DFT results

* intermetallic Mn<sub>6</sub>Pt<sub>5</sub>Cu in Pmmm, No. 47, -0.8% biaxial strain in the (010) plane: MACE-MPA-0 (machine-learned potential) strain energy 0.727 meV per atom, ⟨σ<sub>∥</sub>⟩ (tension positive) -0.995 GPa
* HfSiC<sub>2</sub> in P6<sub>3</sub>mc, No. 186: PBE formation energy per atom -0.07 eV per atom
* MgGeNP in P3m1, No. 156, +1% uniaxial strain along [11-20]: PBEsol m<sub>e</sub>* 0.29 m_0
* Pd<sub>4</sub>SiGe in P-6m2, No. 187: PBEsol density ρ 10.23 g/cc, mean nearest-neighbour distance 2.536 angstrom, length of lattice vector a 4.207 angstrom, lattice parameter c 5.575 angstrom, mean distance between the Pd site and its first-shell neighbors 2.733 angstrom
* Sb<sub>2</sub>SeTe<sub>2</sub>, two-dimensional structure, +1% biaxial strain in its plane: PBE (remark: doubtful) electron affinity (EA) 4.92 eV
* intermetallic NiCu in P4/nmm, No. 129: PBE bare c-axis plasma frequency ω<sub>p</sub>,c 5.175 eV, ρ × λ (directional average) 7.334 10⁻¹⁶ Ω m², (ρλ)_ab 6.725 10⁻¹⁶ Ω m², c-axis resistivity–mean free path product 8.958 10⁻¹⁶ Ω m²
* lutetium yttrium oxide LuYO<sub>3</sub> in P3m1, No. 156, +2% biaxial strain in the (0001) plane, other dimensions held: GW (G₀W₀@PBE) (remark: doubtful: the result may have an error that comes from the set-up or the analysis) computed VBM–CBM gap 4.65 eV
* Sn2GeSi7 in R3m, +1.5% biaxial strain in the (0001) plane: GFN1-xTB (tight binding) V/N 24.5 Å3/atom
* KCo2Hg9 in P6/mmm, +2% uniaxial strain along [1-100]: PBE average lateral strain -0.786 %
* Zn<sub>4</sub>GeSiO<sub>8</sub> in P3m1, No. 156: SevenNet-l3i5 (machine-learned potential) C11 115.8 GPa, C12 121.9 GPa, C13 77.25 GPa, C33 278.5 GPa, C44 36.69 GPa
* magnesium manganese selenide Mg<sub>2</sub>MnSe<sub>3</sub> in C2/m, No. 12, +1% biaxial strain in the (100) plane: PET-OMat-S (machine-learned potential) V/N 21.0 Å3/atom
* Ge<sub>2</sub>Y<sub>2</sub>Te<sub>5</sub> in P-3m1, No. 164, +1.5% biaxial strain in the (0001) plane, other dimensions held: rVV10 (remark: without LO-TO splitting) highest optical phonon frequency at Γ 175 1/cm
* SnSeTe, two-dimensional structure: PBE density of states within about 0.2 eV of the Fermi energy 0.390 states/eV per atom
* magnesium zinc indium oxide MgZnIn<sub>4</sub>O<sub>8</sub> in F-43m, No. 216: HSE06@PBE computed smallest direct gap 2.976 eV
* B2 TiRu in Pm-3m, No. 221: PBEsol density of states within about 0.2 eV of the Fermi energy 0.253 states/eV per atom, average v<sub>F</sub> 7.182 10⁵ m/s
* alpha-lithium metaaluminate, +2% biaxial strain in the (0001) plane, other dimensions held: HSE06@PBE computed VBM–CBM gap 7.40 eV